First-principles data

Sc6As2TeSe3 (C2/m) by r2SCAN => unscreened free-carrier plasma energy ħω_p 2.98 eV, minimum principal-axis bare plasma energy ħω_p,min 2.18 eV, first (lowest) plasmon energy 17.74 eV, solar absorptivity of the opaque material 56 %, daylight transmittance of a 10 nm film 63 %, energy width ΔE of the hyperbolic window 0.00 eV
Zn9Cu2Ni (P-1) by r2SCAN => unscreened free-carrier plasma energy ħω_p 8.08 eV, minimum principal-axis bare plasma energy ħω_p,min 7.89 eV, first (lowest) plasmon energy 12.63 eV, LSPR quality factor −ε′/ε″ (λ = 633 nm) 0.58, solar absorptivity of the opaque material 25 %, daylight transmittance of a 10 nm film 17 %
VGe2 (vanadium digermanide) (I4/mmm) by r2SCAN => unscreened free-carrier plasma energy ħω_p 4.72 eV, minimum principal-axis bare plasma energy ħω_p,min 3.93 eV, first (lowest) plasmon energy 19.45 eV, solar absorptivity of the opaque material 45 %, daylight transmittance of a 10 nm film 15 %, energy width ΔE of the hyperbolic window 0.00 eV
ZrIr (P21/m) by r2SCAN => unscreened free-carrier plasma energy ħω_p 4.83 eV, minimum principal-axis bare plasma energy ħω_p,min 3.63 eV, first (lowest) plasmon energy 15.37 eV, solar absorptivity of the opaque material 43 %, daylight transmittance of a 10 nm film 23 %, energy width ΔE of the hyperbolic window 0.00 eV
Ti4MoFe3 (P4/mmm) by r2SCAN => unscreened free-carrier plasma energy ħω_p 4.53 eV, minimum principal-axis bare plasma energy ħω_p,min 3.10 eV, first (lowest) plasmon energy 10.38 eV, solar absorptivity of the opaque material 40 %, daylight transmittance of a 10 nm film 13 %, energy width ΔE of the hyperbolic window 0.00 eV
PdSc2Se (Cmcm) by r2SCAN => unscreened free-carrier plasma energy ħω_p 3.50 eV, minimum principal-axis bare plasma energy ħω_p,min 1.90 eV, first (lowest) plasmon energy 10.62 eV, solar absorptivity of the opaque material 52 %, daylight transmittance of a 10 nm film 45 %, energy width ΔE of the hyperbolic window 0.00 eV
PtW (Amm2) by r2SCAN => unscreened free-carrier plasma energy ħω_p 3.00 eV, minimum principal-axis bare plasma energy ħω_p,min 2.73 eV, solar absorptivity of the opaque material 39 %, daylight transmittance of a 10 nm film 13 %, energy width ΔE of the hyperbolic window 0.00 eV, avg. Im ε_inter for λ from 800 to 2500 nm 52
ZnPtPd3 (C2/c) by r2SCAN => unscreened free-carrier plasma energy ħω_p 3.30 eV, minimum principal-axis bare plasma energy ħω_p,min 2.72 eV, LSPR quality factor −ε′/ε″ (λ = 633 nm) 0.55, solar absorptivity of the opaque material 32 %, daylight transmittance of a 10 nm film 21 %, energy width ΔE of the hyperbolic window 0.00 eV
Nb3IrPt2 (P4/mmm) by r2SCAN => unscreened free-carrier plasma energy ħω_p 6.25 eV, minimum principal-axis bare plasma energy ħω_p,min 4.69 eV, first (lowest) plasmon energy 13.52 eV, LSPR quality factor −ε′/ε″ (λ = 633 nm) 0.09, solar absorptivity of the opaque material 36 %, daylight transmittance of a 10 nm film 15 %
Ag3PdY2 (Pmm2) by r2SCAN => unscreened free-carrier plasma energy ħω_p 4.77 eV, minimum principal-axis bare plasma energy ħω_p,min 3.71 eV, first (lowest) plasmon energy 10.43 eV, LSPR quality factor −ε′/ε″ (λ = 633 nm) 1.0, solar absorptivity of the opaque material 34 %, daylight transmittance of a 10 nm film 43 %
Al2Au3Mg3 (P63/mcm) by r2SCAN => unscreened free-carrier plasma energy ħω_p 5.15 eV, minimum principal-axis bare plasma energy ħω_p,min 4.97 eV, first (lowest) plasmon energy 9.74 eV, LSPR quality factor −ε′/ε″ (λ = 633 nm) 0.90, solar absorptivity of the opaque material 24 %, daylight transmittance of a 10 nm film 19 %
Ga4Co (R-3m) by r2SCAN => unscreened free-carrier plasma energy ħω_p 6.07 eV, minimum principal-axis bare plasma energy ħω_p,min 3.48 eV, first (lowest) plasmon energy 14.55 eV, LSPR quality factor −ε′/ε″ (λ = 633 nm) 0.03, solar absorptivity of the opaque material 34 %, daylight transmittance of a 10 nm film 12 %
Zr5Si2Bi (I4/mcm) by r2SCAN => unscreened free-carrier plasma energy ħω_p 2.41 eV, minimum principal-axis bare plasma energy ħω_p,min 2.30 eV, first (lowest) plasmon energy 17.08 eV, solar absorptivity of the opaque material 49 %, daylight transmittance of a 10 nm film 29 %, energy width ΔE of the hyperbolic window 0.00 eV
MoAl5 (R-3c) by r2SCAN => unscreened free-carrier plasma energy ħω_p 3.97 eV, minimum principal-axis bare plasma energy ħω_p,min 3.87 eV, first (lowest) plasmon energy 18.12 eV, solar absorptivity of the opaque material 46 %, daylight transmittance of a 10 nm film 17 %, energy width ΔE of the hyperbolic window 0.00 eV
Zr2Co3Zn (R-3m) by r2SCAN => unscreened free-carrier plasma energy ħω_p 3.49 eV, minimum principal-axis bare plasma energy ħω_p,min 3.39 eV, first (lowest) plasmon energy 15.94 eV, LSPR quality factor −ε′/ε″ (λ = 633 nm) 0.10, solar absorptivity of the opaque material 39 %, daylight transmittance of a 10 nm film 19 %
Ta2ScSr3O9 (P-3m1) by r2SCAN => unscreened free-carrier plasma energy ħω_p 3.01 eV, minimum principal-axis bare plasma energy ħω_p,min 2.93 eV, first (lowest) plasmon energy 1.42 eV, transparency bandwidth above the plasmon resonance 3.59 eV, solar absorptivity of the opaque material 70 %, daylight transmittance of a 10 nm film 94 %
CuNb (Cmcm) by r2SCAN => unscreened free-carrier plasma energy ħω_p 5.53 eV, minimum principal-axis bare plasma energy ħω_p,min 3.55 eV, first (lowest) plasmon energy 16.57 eV, LSPR quality factor −ε′/ε″ (λ = 633 nm) 0.40, solar absorptivity of the opaque material 35 %, daylight transmittance of a 10 nm film 21 %
Sc3Pd4Zn4 (Immm) by r2SCAN => unscreened free-carrier plasma energy ħω_p 3.89 eV, minimum principal-axis bare plasma energy ħω_p,min 3.65 eV, first (lowest) plasmon energy 11.21 eV, LSPR quality factor −ε′/ε″ (λ = 633 nm) 0.67, solar absorptivity of the opaque material 33 %, daylight transmittance of a 10 nm film 31 %
Zn8PdNi2 (Cmmm) by r2SCAN => unscreened free-carrier plasma energy ħω_p 6.42 eV, minimum principal-axis bare plasma energy ħω_p,min 6.11 eV, first (lowest) plasmon energy 13.57 eV, LSPR quality factor −ε′/ε″ (λ = 633 nm) 0.84, solar absorptivity of the opaque material 30 %, daylight transmittance of a 10 nm film 36 %
RuSrPF (P4/nmm) by r2SCAN => unscreened free-carrier plasma energy ħω_p 2.60 eV, minimum principal-axis bare plasma energy ħω_p,min 0.12 eV, first (lowest) plasmon energy 4.41 eV, transparency bandwidth above the plasmon resonance 0.00 eV, solar absorptivity of the opaque material 65 %, daylight transmittance of a 10 nm film 32 %
HfZr4C5 (I4/mmm) by r2SCAN => unscreened free-carrier plasma energy ħω_p 3.18 eV, first (lowest) plasmon energy 16.11 eV, solar absorptivity of the opaque material 52 %, daylight transmittance of a 10 nm film 32 %, energy width ΔE of the hyperbolic window 0.00 eV, avg. Im ε_inter for λ from 800 to 2500 nm 25
In5Mg7 (C2/m) by r2SCAN => unscreened free-carrier plasma energy ħω_p 6.34 eV, minimum principal-axis bare plasma energy ħω_p,min 5.92 eV, first (lowest) plasmon energy 11.35 eV, LSPR quality factor −ε′/ε″ (λ = 633 nm) 2.1, solar absorptivity of the opaque material 13 %, daylight transmittance of a 10 nm film 16 %
Sn4AuCu3La2 (P-4m2) by r2SCAN => unscreened free-carrier plasma energy ħω_p 4.16 eV, minimum principal-axis bare plasma energy ħω_p,min 3.65 eV, first (lowest) plasmon energy 12.92 eV, LSPR quality factor −ε′/ε″ (λ = 633 nm) 0.04, solar absorptivity of the opaque material 41 %, daylight transmittance of a 10 nm film 24 %
Zn3Au2Y3 (Cmcm) by r2SCAN => unscreened free-carrier plasma energy ħω_p 3.11 eV, minimum principal-axis bare plasma energy ħω_p,min 2.54 eV, first (lowest) plasmon energy 12.74 eV, LSPR quality factor −ε′/ε″ (λ = 633 nm) 1.0, solar absorptivity of the opaque material 34 %, daylight transmittance of a 10 nm film 42 %
SnAgPt6 (P4/mmm) by r2SCAN => unscreened free-carrier plasma energy ħω_p 5.22 eV, first (lowest) plasmon energy 23.51 eV, LSPR quality factor −ε′/ε″ (λ = 633 nm) 0.35, solar absorptivity of the opaque material 33 %, daylight transmittance of a 10 nm film 18 %, energy width ΔE of the hyperbolic window 0.00 eV
YMg14Ga (P-6m2) by r2SCAN => unscreened free-carrier plasma energy ħω_p 4.37 eV, minimum principal-axis bare plasma energy ħω_p,min 3.25 eV, first (lowest) plasmon energy 11.22 eV, LSPR quality factor −ε′/ε″ (λ = 633 nm) 1.7, solar absorptivity of the opaque material 17 %, daylight transmittance of a 10 nm film 22 %
Ga6InMg6 (Immm) by r2SCAN => unscreened free-carrier plasma energy ħω_p 7.35 eV, minimum principal-axis bare plasma energy ħω_p,min 5.78 eV, first (lowest) plasmon energy 12.70 eV, LSPR quality factor −ε′/ε″ (λ = 633 nm) 2.1, solar absorptivity of the opaque material 14 %, daylight transmittance of a 10 nm film 17 %
ZrNiPdAl (P63mc) by r2SCAN => unscreened free-carrier plasma energy ħω_p 4.47 eV, minimum principal-axis bare plasma energy ħω_p,min 3.77 eV, first (lowest) plasmon energy 14.08 eV, solar absorptivity of the opaque material 48 %, daylight transmittance of a 10 nm film 26 %, energy width ΔE of the hyperbolic window 0.00 eV
Pd2Ni3Nb (Cmmm) by r2SCAN => unscreened free-carrier plasma energy ħω_p 3.65 eV, minimum principal-axis bare plasma energy ħω_p,min 3.01 eV, LSPR quality factor −ε′/ε″ (λ = 633 nm) 0.03, solar absorptivity of the opaque material 35 %, daylight transmittance of a 10 nm film 11 %, energy width ΔE of the hyperbolic window 0.00 eV
Al3BaGe2 (C2/m) by r2SCAN => unscreened free-carrier plasma energy ħω_p 2.17 eV, minimum principal-axis bare plasma energy ħω_p,min 1.34 eV, first (lowest) plasmon energy 12.58 eV, solar absorptivity of the opaque material 48 %, daylight transmittance of a 10 nm film 17 %, energy width ΔE of the hyperbolic window 0.00 eV
Zr4Co7Ge6 (Im-3m) by r2SCAN => unscreened free-carrier plasma energy ħω_p 1.33 eV, first (lowest) plasmon energy 18.56 eV, solar absorptivity of the opaque material 46 %, daylight transmittance of a 10 nm film 18 %, avg. Im ε_inter for λ from 800 to 2500 nm 29
In2ScLa (Fm-3m) by r2SCAN => unscreened free-carrier plasma energy ħω_p 3.70 eV, first (lowest) plasmon energy 12.11 eV, LSPR quality factor −ε′/ε″ (λ = 633 nm) 0.21, solar absorptivity of the opaque material 40 %, daylight transmittance of a 10 nm film 22 %, avg. Im ε_inter for λ from 800 to 2500 nm 36